Calculated properties

According to PBE+D3(BJ), NbPtSe2Te2 (Pm) has a ΔH$_f$ of -0.41 eV atom⁻¹. According to DFT-r2SCAN, rhombohedral GaScN$_2$ (R$\bar{3}$m, no. 166) has a ΔH$_f$ of -1.15 eV atom⁻¹. At the SCAN level, VNbO4 (Pc) (remark: doubtful: it includes the strain energy of another functional's geometry) shows a ΔH$_f$ of -2.88 eV atom⁻¹. At the DFT-PBEsol level, hexagonal Al$_3$Sc$_5$N$_8$ (P$\bar{6}$m2, no. 187) (75% unlike-species pairs, P$\bar{6}$m2 ordering) shows a ΔH$_f$ of -1.61 eV atom⁻¹. According to PBEsol+D3, monoclinic InAlN$_2$ (P2/m, no. 10) (56% unlike-species pairs, P2/m ordering) (remark: doubtful: it includes the strain energy of another functional's geometry) has a ΔH$_f$ of -0.69 eV atom⁻¹. According to rev-vdW-DF2, orthorhombic TiPbO$_2$Te (Pmm2, no. 25) has a ΔH$_f$ of -1.60 eV atom⁻¹. According to PET-OMat-S (machine-learned potential), FeTaTe4 (P2/m) (remark: doubtful: it includes the strain energy of another functional's geometry) has a ΔH$_f$ of -0.16 eV atom⁻¹. According to AM05, Ir3Pb (Pm-3m) has a ΔH$_f$ of 0.47 eV atom⁻¹. At the DFT-PBEsol level, cubic SnNiIn$_2$ (Fm$\bar{3}$m, no. 225) shows a ΔH$_f$ of 0.29 eV atom⁻¹. According to DFT (LDA), cubic ZnCa$_3$O$_4$ (Pm$\bar{3}$m, no. 221) has a ΔH$_f$ of -2.76 eV atom⁻¹. At the DFT-PBEsol level, hexagonal In$_2$CdGeO$_6$ (P$\bar{6}$m2, no. 187) shows a ΔH$_f$ of -1.38 eV atom⁻¹. At the DFT-PBEsol level, orthorhombic H$_2$MnFeO$_4$ (Pmc2$_1$, no. 26) shows a ΔH$_f$ of -1.38 eV atom⁻¹.